DFT results

compound & space group & system & method & remark & result \\
\hline
Ru & P63/mmc & Cl-H pair (Cl off-centre on a vacant Ru site and interstitial H), 96-site supercell, 4.85 Å apart, sharing no host neighbours, Cl beside 3 Ru, H beside 6 Ru & PBEsol on rescaled r2SCAN geometries & not checked against measurements; may include binding to the vacancy beside Cl & binding energy Eb (positive values indicate an attractive interaction) -0.021 eV \\
Mo (molybdenum) & Im-3m, cubic & Cu_Mo-H_i pair, supercell size: 108 sites & RPBE on rescaled r2SCAN geometries & not checked against measurements & Eb of the most stable configuration found (Eb > 0 for attraction) 0.347 eV \\
Cu (copper) & Fm-3m, cubic & Rh_Cu-N_i pair, 108-site supercell, pair separation 4.07 Å, 1 common host neighbor, N coordinated by 6 Cu & PBEsol on rescaled r2SCAN geometries & not checked against measurements & binding energy Eb (positive values indicate an attractive interaction) 0.000 eV \\